Calculated properties

Calculations on Sr4PtO6 in R-3c, no. 167 with DFT-PBEsol yield a B0 of 105 GPa.
Calculations on Sc2NiAs in Amm2, no. 38 with DFT-r2SCAN yield a B0 of 110 GPa.
With DFT-r2SCAN, we obtain for Ac3Cu4Si4 in Immm, no. 71 a B0 of 87 GPa.
With DFT-r2SCAN, we obtain for Ba4Zr4O11 in P4/mmm, no. 123 a B0 of 151 GPa.